Simulation summary

## ZnS [P3m1]
r²SCAN results
m*_DOS (electrons): 0.20 mₑ
effective density of states at the conduction band edge at 300 K: 2.2e+18 cm⁻³
energy offset of the second conduction band from the first: 0.46 eV
hole effective mass: 1.0 mₑ
m*_DOS,h: 1.9 mₑ
effective density of states in the valence band at 300 K: 6.7e+19 cm⁻³
observed: ZnS (phase not stated): hole mass = 0.58 m_e

## AcAg₃Sc₄O₁₂ [Im3̄]
r²SCAN results
enthalpy of formation: -2.45 eV per atom

## FeVO₄-II
HSE06 results
calculated E_gap: 3.36 eV
observed: FeVO4 (P-1): optical gap = 2.1 eV

## NaLiMn(CO3)(PO4) [P21]
r²SCAN+U shifted to the HSE06 gap results
lowest photon energy with direct absorption coefficient α_dir ≥ 1 μm⁻¹: 2.90 eV
calculated optical absorption onset relative to Eg: 0.18 eV
lowest photon energy with direct absorption coefficient α_dir ≥ 10 μm⁻¹: 3.31 eV
direct contribution to the absorption coefficient at 589 nm: 0.00 per μm
theoretical maximum power conversion efficiency of a 0.5 μm thick solar cell from direct absorption: 5.1 %